First-principles data

transition-state theory with Eckart tunneling on ωB97M-V//ωB97X-D3(BJ) predicts that the reaction of SnCl4 with HI to form SnCl3I and HCl in the gas phase (remark: this method missed its lab check on rates) has a log10 of the reaction efficiency k/k_coll at 100 °C in the high-pressure limit of -14.7, a log10 of the reaction efficiency k/k_coll at 200 °C in the high-pressure limit of -12.3, a log10 of the reaction efficiency k/k_coll at 300 °C in the high-pressure limit of -10.7 and a log10 of the reaction efficiency k/k_coll at 400 °C in the high-pressure limit of -9.6. transition-state theory with Eckart tunneling on ωB97M-V//ωB97X-D3(BJ) gives the gas-phase ligand-exchange reaction Sn(CH3)4 + AlH3 → SnH(CH3)3 + AlH2(CH3) (remark: not checked against measurements) a log10 of the reaction efficiency k/k_coll at 100 °C in the high-pressure limit of -8.0, a log10 of the reaction efficiency k/k_coll at 200 °C in the high-pressure limit of -7.2, a log10 of the reaction efficiency k/k_coll at 300 °C in the high-pressure limit of -6.6 and a log10 of the reaction efficiency k/k_coll at 400 °C in the high-pressure limit of -6.2.